First-principles data

Calculations on a neutral missing americium atom in fluorite AmO2 (24-atom cell, Am-rich) with r²SCAN (remark: doubtful: it includes the strain energy of another functional's geometry) yield a formation energy of 11.08 eV.
With r2SCAN+D3(BJ)-ATM, we obtain for the (010) YAlN2 surface (Pna21, no. 33) (14.0 Å film) an ionization potential of 4.02 eV.
Calculations on a (110) film of MgTaPt2 (about 12 Å thick, with Cd for the outermost Mg) with HISS yield a density of states within about 0.2 eV of the Fermi level of 0.447 states/eV per atom.
With HSE06, we obtain for HgZn4STe4 (Imm2, no. 44) a calculated smallest direct gap of 1.489 eV.
With HISS, we obtain for the (10-11) A-type Y2O3 surface (P-3m1, no. 164) (11.1 Å film) an electron affinity of 1.21 eV. As measured, Y2O3 (Ia-3) has an electron affinity of 1.84 eV.
Calculations on Fe substituting for Zn (site 2 of 2) in HZn2BO4 (P21) (1 in 8) with HSE06 yield a substitution energy of 0.09 eV.
Calculations on the (100) CaInO2Cl surface (C2/m, no. 12) (16.2 Å film) with LDA (remark: doubtful: it includes the strain energy of another functional's geometry) yield a surface energy of 0.92 J/m².
Calculations on a (100)-oriented slab of TlCu3Se2 (about 14 Å thick, with S for the outermost Se) with HSE06 yield an ionization potential of 4.36 eV.